Calculated properties

Compound; Symmetry; Functional; Result
LiVN2; #33; PBEsol, harmonic; "lowest non-acoustic phonon frequency at Γ using the PBEsol functional (negative values denote imaginary modes) 162 cm⁻¹; PBEsol maximum zone-center phonon frequency without the nonanalytic term 911 cm⁻¹; lowest phonon frequency at cell-doubling q-points (PBEsol, negative if imaginary) 101 cm⁻¹; most negative phonon frequency (PBEsol, 0 if no imaginary modes) 0 cm⁻¹; ω_max (PBEsol phonons) 934 cm⁻¹; PBEsol mean phonon frequency ⟨ω⟩ 426 cm⁻¹"
caesium tellurite; #157; PBEsol, harmonic; "lowest non-acoustic phonon frequency at Γ using the PBEsol functional (negative values denote imaginary modes) 20 cm⁻¹; PBEsol maximum zone-center phonon frequency without the nonanalytic term 706 cm⁻¹; lowest phonon frequency at cell-doubling q-points (PBEsol, negative if imaginary) 24 cm⁻¹; most negative phonon frequency (PBEsol, 0 if no imaginary modes) 0 cm⁻¹; ω_max (PBEsol phonons) 720 cm⁻¹; PBEsol mean phonon frequency ⟨ω⟩ 209 cm⁻¹"
K2SrWO5; #129; PBEsol, harmonic; "lowest non-acoustic phonon frequency at Γ using the PBEsol functional (negative values denote imaginary modes) -25 cm⁻¹; PBEsol maximum zone-center phonon frequency without the nonanalytic term 867 cm⁻¹; lowest phonon frequency at cell-doubling q-points (PBEsol, negative if imaginary) -72 cm⁻¹; most negative phonon frequency (PBEsol, 0 if no imaginary modes) -72 cm⁻¹; ω_max (PBEsol phonons) 889 cm⁻¹"
caesium tetrafluoroaluminate; #123; PBEsol, harmonic; "lowest non-acoustic phonon frequency at Γ using the PBEsol functional (negative values denote imaginary modes) 80 cm⁻¹; PBEsol maximum zone-center phonon frequency without the nonanalytic term 667 cm⁻¹; lowest phonon frequency at cell-doubling q-points (PBEsol, negative if imaginary) -29 cm⁻¹; most negative phonon frequency (PBEsol, 0 if no imaginary modes) -29 cm⁻¹; ω_max (PBEsol phonons) 765 cm⁻¹"